First-principles data

[DFT-r2SCAN] B atom at the [1-210]-axis symmetric tilt grain boundary on the (10-12) plane of hcp Ru, Γ = 1/0.69 atoms/nm² (remark: this method missed its lab check): segregation energy from an interstitial site in bulk Ru (negative if bound) (most stable site) = -0.96 eV